Computed values

## TiN (No. 225), interstitial silver (Ag_i)
optB86b-vdW on r2SCAN geometries results
remark: not checked against measurements
solution energy of Ag relative to bulk Ag: 12.42 eV

## bare Mo(100), 0.79 nm² cell
RPBE//r2SCAN+rVV10 results
remark: r2SCAN+rVV10's magnetism here may be an artefact
WF: 3.91 eV

## O-decorated Σ3 (111)[1-10] STGB of BCC W, interstitial, 1.44 solute atoms per nm²
LAK + Landauer transport results
remark: the same calculation in r2SCAN missed its lab check on pure metals' clean boundaries; may not be converged
change in specific resistance relative to the clean grain boundary: -0.12 fΩ m²
specific resistance: 1.56 fΩ m²
average reflection probability R: 53.4 %
Landauer conductance per unit cross-sectional area: 0.3432 ×10¹⁵ S/m²

## the reaction dmpd* → CH3C(CH2)CC(CH2)CH3* + H* on Ru(10-11), dmpd: 2,4-dimethylpentadienyl
optB88-vdW//rev-vdW-DF2 results
remark: not checked against measurements
reaction energy with each species adsorbed separately: -0.39 eV

## cubic Y2O3 (No. 206), substitutional aluminum impurity at the yttrium site (Al_Y), on the 8a site with 6 O neighbours at a mean 2.28 Å
DFT (r2SCAN) results
N_unpaired (q = +3): 1
N_unpaired (q = +1): 1
N_unpaired (q = 0): 0.0
μ_Al in the PAW sphere at defect charge state q = +3: 0.00 μB

## α-cristobalite SiO2(101) slab with single (Q3) silanols at a coverage of 4.9 nm⁻², C atom (in CH3Cl2HfO; bonded to 3 H and O) of the adsorbed product of the step O-HfCl3* + MeOH → O-HfCl2(OMe)* + HCl (earlier: HfCl4 binds at O-H and loses Cl as HCl), coverage 0.61 per nm²
r2SCAN ΔSCF on r2SCAN+rVV10 geometries results
remark: not checked against measurements; the product may have lower forms
shift in carbon 1s binding energy from that of C bonded to 3 H and O in methanol vapor: -0.51 eV
initial-state part of the C 1s shift (relative to C bonded to 3 H and O in gaseous MeOH): 0.69 eV
final-state (screening) part of the C 1s shift (relative to C bonded to 3 H and O in gaseous MeOH): -1.20 eV

## low-density non-crystalline InGaZnO4 (mass density 5.24 g/cm³), O atom (neighbours Ga at 1.83 Å (which has 4 O), Zn at 1.90 Å (3 O), In at 2.08 Å (6 O); 2.93 Å from the defect) at an O vacancy (charge 0; the missing O was bonded to 2 Ga and 2 Zn; nearest metals Ga at 1.5 Å, Ga at 1.6 Å, Zn at 2.5 Å, Zn at 3.3 Å and Zn at 3.6 Å)
LAK on r2SCAN geometries results
remark: such values missed their lab check; a learned potential made the glass
NQCC C_Q for ¹⁷O: 3.72 MHz
η (EFG): 0.55

## gas-phase reaction Ge(nacnac)2 → Ge(nacnac) + nacnac, nacnac: N,N'-dimethyl-2,4-pentanediiminato
ωB97M(2)//PBE0-D3(BJ) results
remark: not checked against measurements; a ground state's spin is unsure
BDE at 298 K: 132.5 kJ mol⁻¹

## Si–N bond-breaking reaction between HF2⁻ and a cluster mimicking silicon nitride (SiF3-NHSi(OH)3) under aqueous conditions, 3 further explicit waters, etchant at 1 mol/L, associative path
LC-ωPBE-D3(BJ)/SMD//B3LYP-D4 results
remark: this method missed its lab check
Gibbs free energy of TS4 (Si–N cleavage and H transfer) relative to the separated reactants at 25 °C: -30.7 kJ mol⁻¹
relative Gibbs energy of the post-reaction complex (25 °C, separated reactants as zero): -82.9 kJ mol⁻¹

## amorphous In-Ga-Zn-O (In:Ga:Zn = 1:3:2), O atom (bonded to 2 Ga and 2 Zn; 3.97 Å from the defect) at an O vacancy holding one H (charge +1; as H on metal; the missing O was bonded to 1 In, 1 Ga and 2 Zn; nearest metals Ga at 1.7 Å, Zn at 2.1 Å, Zn at 2.3 Å, In at 2.8 Å and Ga at 3.5 Å)
DFT (r2SCAN) results
remark: such values missed their lab check; a learned potential made the glass
NQCC C_Q for ¹⁷O: 1.33 MHz
η (EFG): 0.70

## Pca2₁ HfO2, (101) film at +1% biaxial strain
DFT-PBEsol results
remark: not checked against measurements
a lattice parameter: 5.232 Å
lattice parameter b: 5.068 Å
unit-cell parameter c: 5.046 Å

## H3PO4-promoted Si–O bond cleavage by water in the zirconium silicate cluster Si(OH)3-OZr(OH)3 in aqueous solution, 3 further explicit waters, etchant at 1 mol/L, associative path
ωB97M-V/C-PCM//B3LYP-D4 results
remark: this method missed its lab check; the change with temperature is unreliable; the metal has fewer neighbors than in many solids, so may react far more easily than its film; the metal may hold too few waters; forms with a further bridge, which can be much lower, were left out
base-10 logarithm of the per-bond Eyring rate in s⁻¹ at 80 °C and an etchant concentration of 1 mol L⁻¹: -1.7
base-10 logarithm of the per-bond Eyring rate in s⁻¹ at 160 °C and an etchant concentration of 1 mol L⁻¹: 0.8